{"compound": "gaseous Ga(OAc)", "system": "name: (acetato)gallium", "method": "ωB97M-V//ωB97X-D3(BJ)", "Ga 4s weight in the hole orbital created by vertical ionization [%]": 44, "O 2p weight in the hole orbital created by vertical ionization [%]": 34, "Ga 4p weight in the hole orbital created by vertical ionization [%]": 12, "C 2p weight in the hole orbital created by vertical ionization [%]": 5, "r_rms (ionized orbital, vertical ionization) [Å]": 2.0}
{"compound": "gaseous GaCl2", "system": "name: gallium dichloride", "method": "ωB97M-V//ωB97X-D3(BJ)", "Ga 4s weight in the hole orbital created by vertical ionization [%]": 40, "Cl 3p weight in the hole orbital created by vertical ionization [%]": 38, "Ga 4p weight in the hole orbital created by vertical ionization [%]": 16, "contribution from outside the free atoms' occupied shells to the orbital emptied by vertical ionisation [%]": 6, "r_rms (ionized orbital, vertical ionization) [Å]": 1.9}
{"compound": "gaseous GaF", "system": "name: gallium monofluoride", "method": "ωB97M-V//ωB97X-D3(BJ)", "Ga 4s weight in the hole orbital created by vertical ionization [%]": 62, "F 2p weight in the hole orbital created by vertical ionization [%]": 26, "Ga 4p weight in the hole orbital created by vertical ionization [%]": 8, "r_rms (ionized orbital, vertical ionization) [Å]": 1.6}
{"compound": "gaseous GaF(NH2)", "system": "name: amidofluorogallium", "method": "ωB97M-V//ωB97X-D3(BJ)", "Ga 4s weight in the hole orbital created by vertical ionization [%]": 43, "Ga 4p weight in the hole orbital created by vertical ionization [%]": 21, "N 2p weight in the hole orbital created by vertical ionization [%]": 14, "F 2p weight in the hole orbital created by vertical ionization [%]": 10, "contribution from outside the free atoms' occupied shells to the orbital emptied by vertical ionisation [%]": 7, "r_rms (ionized orbital, vertical ionization) [Å]": 1.7}
{"compound": "gaseous Ga(OAc)2", "system": "name: bis(acetato)gallium", "method": "ωB97M-V//ωB97X-D3(BJ)", "Ga 4s weight in the hole orbital created by vertical ionization [%]": 40, "O 2p weight in the hole orbital created by vertical ionization [%]": 25, "Ga 4p weight in the hole orbital created by vertical ionization [%]": 24, "contribution from outside the free atoms' occupied shells to the orbital emptied by vertical ionisation [%]": 6, "r_rms (ionized orbital, vertical ionization) [Å]": 1.8}
{"compound": "gaseous GaF(OH)", "system": "name: fluoro(hydroxo)gallium", "method": "ωB97M-V//ωB97X-D3(BJ)", "Ga 4s weight in the hole orbital created by vertical ionization [%]": 48, "O 2p weight in the hole orbital created by vertical ionization [%]": 19, "Ga 4p weight in the hole orbital created by vertical ionization [%]": 15, "F 2p weight in the hole orbital created by vertical ionization [%]": 11, "contribution from outside the free atoms' occupied shells to the orbital emptied by vertical ionisation [%]": 8, "r_rms (ionized orbital, vertical ionization) [Å]": 1.6}
{"compound": "gaseous GaMe(OtBu)", "system": "name: (tert-butoxo)(methyl)gallium", "method": "ωB97M-V//ωB97X-D3(BJ)", "Ga 4s weight in the hole orbital created by vertical ionization [%]": 30, "Ga 4p weight in the hole orbital created by vertical ionization [%]": 27, "C 2p weight in the hole orbital created by vertical ionization [%]": 18, "O 2p weight in the hole orbital created by vertical ionization [%]": 12, "contribution from outside the free atoms' occupied shells to the orbital emptied by vertical ionisation [%]": 7, "r_rms (ionized orbital, vertical ionization) [Å]": 1.9}
{"compound": "gaseous GaCl(OH)", "system": "name: chloro(hydroxo)gallium", "method": "ωB97M-V//ωB97X-D3(BJ)", "Ga 4s weight in the hole orbital created by vertical ionization [%]": 42, "Cl 3p weight in the hole orbital created by vertical ionization [%]": 19, "Ga 4p weight in the hole orbital created by vertical ionization [%]": 16, "O 2p weight in the hole orbital created by vertical ionization [%]": 16, "contribution from outside the free atoms' occupied shells to the orbital emptied by vertical ionisation [%]": 7, "r_rms (ionized orbital, vertical ionization) [Å]": 1.8}